* GeSi5C6 [P-4m2]: PET-MAD-S 1.6 (machine-learned potential) bulk modulus 202 GPa
* In2AuIrCd4 [P-6m2]: PET-MAD-S 1.6 (machine-learned potential) bulk modulus 90 GPa
* AlFe4Hf5 [P4/mmm]: MACE-MPA-0 (machine-learned potential) bulk modulus 131 GPa
* TaLaO4 [I4_1/amd]: r2SCAN bulk modulus 120 GPa